First-principles data

* the reactant complex of the gas-phase reaction Si(CH3)2(N(CH3)2)2 + Si(NH2)(OSiH3)3 → Si(CH3)2(NH2)(N(CH3)2) + Si(OSiH3)3(N(CH3)2), singlet; second reactant: a molecular model of an amino group on oxide; surface modeled: silicon oxynitride: ωB97M-V//ωB97X-D3(BJ) (remark: not checked against measurements) enthalpy at 298 K relative to the separated reactants -31.4 kJ/mol